Calculated properties

formula & space group & case & method & result \\
\hline
trigonal Ag$_{9}$InSbBi & P3m1 & - & PET-OMAD-S (machine-learned potential) & lowest optical phonon at the zone centre (negative if imaginary) 49.37 cm⁻¹ \\
beta-trisilicon tetranitride & - & under an applied pressure of 1.5 GPa & PBE & enthalpy relative to the P31c structure -0.620 meV/atom \\